Crystal  Symmetry  Method  Hole effective mass mh* harmonically averaged over directions [m₀]
Mg₃Zn₄O₇  R3m  r2SCAN+D3(BJ)-ATM  0.951